* PdRb2H6 (Fm-3m), neutral Rb interstitial, supercell size: 36 atoms: HSE calculated width of the largest electronic gap close to E_F 4.035 eV, calculated gap between the highest occupied and lowest unoccupied levels 0.000 eV
* GaZnNO (Pca2_1), P substituting for N, on 1 of 8 sublattice sites: r2SCAN50 calculated width of the largest electronic gap close to E_F 5.337 eV, calculated gap between the highest occupied and lowest unoccupied levels 5.337 eV
* MnCa2Br6, neutral vacancy on the Ca sublattice in a sheet, supercell size: 27 atoms: GGA-PBEsol calculated width of the largest electronic gap close to E_F 0.598 eV, calculated gap between the highest occupied and lowest unoccupied levels 0.341 eV
* ScAcO3 (Imma), Sr substituting for Ac, on 1 of 8 sublattice sites: HSE (remark: doubtful: the moment doesn't fit the electron count, so bands are partly filled on this k-mesh) calculated width of the largest electronic gap close to E_F 5.737 eV, calculated gap between the highest occupied and lowest unoccupied levels 0.000 eV, net μ_spin per cell 0.752 μ_B, highest spin moment of any atom 0.093 μ_B
* PtAcI, Br substituting for I in a sheet, 25% Br doping: rMGGAC calculated width of the largest electronic gap close to E_F 0.938 eV, calculated gap between the highest occupied and lowest unoccupied levels 0.938 eV
* cesium calcium bromide (Cmcm), Tl substituting for Cs, on 1 of 6 sublattice sites: HSE calculated width of the largest electronic gap close to E_F 5.470 eV, calculated gap between the highest occupied and lowest unoccupied levels 5.470 eV
* ZnCdMg4Se6 (P2/m), neutral vacancy on the Mg sublattice (site 1 of 2), supercell size: 24 atoms: GGA-PBEsol calculated width of the largest electronic gap close to E_F 0.799 eV, calculated gap between the highest occupied and lowest unoccupied levels 0.000 eV
* BeSnPAs (I212121), Ge substituting for Sn, 1 in 8: HSE calculated width of the largest electronic gap close to E_F 1.355 eV, calculated gap between the highest occupied and lowest unoccupied levels 1.355 eV
* K2FrF3 (P-3m1), Ba substituting for Fr, on 1 of 9 sublattice sites: GGA-PBEsol calculated width of the largest electronic gap close to E_F 5.120 eV, calculated gap between the highest occupied and lowest unoccupied levels 0.000 eV
* rhombohedral bismuth(III) selenide (R-3m): HSE06+D3(BJ) calculated width of the largest electronic gap close to E_F 0.576 eV, calculated gap between the highest occupied and lowest unoccupied levels 0.576 eV [measured: band gap = 0.27 eV (tetradymite, 298 K)]
* HfGe5N8 (R-3m), P substituting for N (next to 4 Ge), on 1 of 16 sublattice sites: HSE calculated width of the largest electronic gap close to E_F 1.315 eV, calculated gap between the highest occupied and lowest unoccupied levels 1.315 eV
* Ga11In4GeP4As12 (Imm2): HSE calculated width of the largest electronic gap close to E_F 0.348 eV, calculated gap between the highest occupied and lowest unoccupied levels 0.000 eV
* scheelite-type yttrium orthovanadate, Ge substituting for vanadium, 12.5% Ge doping: AM05 calculated width of the largest electronic gap close to E_F 2.694 eV, calculated gap between the highest occupied and lowest unoccupied levels 0.000 eV [measured: undoped YVO4 (I41/amd): band gap = 3.8 eV]
* Ga3InSb4 (Pmm2): PBE0 calculated width of the largest electronic gap close to E_F 1.092 eV, calculated gap between the highest occupied and lowest unoccupied levels 1.092 eV [measured: Ga0.75In0.25Sb (alloy, F-43m): band gap = 0.5 eV (polycrystal, 300 K, electrical and optical)]
* antimony sulfoiodide (C2/m), Te substituting for I, on 1 of 12 sublattice sites: OFR2 calculated width of the largest electronic gap close to E_F 1.078 eV, calculated gap between the highest occupied and lowest unoccupied levels 0.000 eV [measured: undoped SbSI (phase not stated): optical gap = 1.88 eV (single crystal, light polarized parallel to spontaneous polarization, optical absorption)]
* VSbO5 (C2/c), neutral Sb-on-vanadium antisite defect, supercell size: 28 atoms: HSE calculated width of the largest electronic gap close to E_F 3.740 eV, calculated gap between the highest occupied and lowest unoccupied levels 3.740 eV
* InGaAl4As6 (Pm), neutral In-on-Al antisite (site 2 of 4), 24-atom cell: DD-PBE0 calculated width of the largest electronic gap close to E_F 1.615 eV, calculated gap between the highest occupied and lowest unoccupied levels 1.615 eV
* CaO2 (C2/c): HSE calculated width of the largest electronic gap close to E_F 5.482 eV, calculated gap between the highest occupied and lowest unoccupied levels 5.482 eV
* Zn4HgTe5 (I-4m2), S substituting for Te (site 1 of 3), on 1 of 25 sublattice sites: r2SCAN+D3(BJ) calculated width of the largest electronic gap close to E_F 1.113 eV, calculated gap between the highest occupied and lowest unoccupied levels 1.113 eV
* TaTlRa2O6 (Fm-3m): HSEsol calculated width of the largest electronic gap close to E_F 3.904 eV, calculated gap between the highest occupied and lowest unoccupied levels 3.904 eV
* CdPb4STe4 (P-1): r²SCAN (remark: doubtful: the k-points may have missed a band edge, or a crossing of bands) calculated width of the largest electronic gap close to E_F 0.810 eV, calculated gap between the highest occupied and lowest unoccupied levels 0.810 eV
* silicon monotelluride, Ga substituting for Si in a sheet, on 1 of 18 sublattice sites: GGA-PBEsol calculated width of the largest electronic gap close to E_F 0.485 eV, calculated gap between the highest occupied and lowest unoccupied levels 0.000 eV
* KH3Cu2S2O10 (C2/m): DSH (remark: doubtful) calculated width of the largest electronic gap close to E_F 8.351 eV
* Pb3CdSSe3 (P1): HSE calculated width of the largest electronic gap close to E_F 1.244 eV, calculated gap between the highest occupied and lowest unoccupied levels 1.244 eV